Computed values

Calculations on monoclinic TaNbC2(100) surface (C2/m, monoclinic) (6.3 Å thick film) with DFT (PBEsol) yield a work function of 4.16 eV. Calculations on the (110) surface of Ta (Im-3m) (18.8 Å film) with r2SCAN meta-GGA yield a work function of 4.84 eV. In the lab, the (110) surface of Ta (Im-3m) shows a work function of 4.8 eV (single crystal, (110) face, linear temperature fit extrapolated to 0 K, thermionic emission). Calculations on rhombohedral CSi3(11-20) surface (R3m, rhombohedral) (5.1 Å thick film) with PBE+D3 yield a work function of 5.02 eV. With DFT (PBEsol), we obtain for the (010) surface of TiVO4 (Cmmm) (13.1 Å film) a work function of 5.32 eV. With DFT (PBE), we obtain for a neutral Te-on-Cr antisite (6-fold site) in a sheet of VCr2SeSTe4 (27-atom cell) (remark: not the ground state; doubtful) a work function of 4.82 eV. With optB88-vdW, we obtain for orthorhombic Nb2AsP(100) surface (Pmm2, orthorhombic) (8.4 Å thick film) a work function of 4.86 eV. With r2SCAN meta-GGA, we obtain for a neutral Se vacancy in a sheet of ZrSnS2Se2 (36-atom cell) a work function of 5.62 eV. With DFT (PBEsol), we obtain for trigonal LuSc2N3(10-10) surface (P-3m1, trigonal) (5.6 Å thick film) a work function of 3.86 eV. Calculations on the (001) surface of AuGa (Pnma) (6.5 Å film) with DFT (PBE) yield a work function of 4.00 eV. With DFT-LDA, we obtain for hexagonal BaTl2(10-10) surface (P6_3/mmc, hexagonal) (18.2 Å thick film) a work function of 3.91 eV. Calculations on tetragonal LaNiSi(110) surface (I4_1md, tetragonal) (7.3 Å thick film) with r2SCAN meta-GGA yield a work function of 3.37 eV. With DFT (PBEsol), we obtain for hexagonal HfMoN2(11-20) surface (P-6m2, hexagonal) (5.4 Å thick film) (remark: doubtful) a work function of 3.50 eV.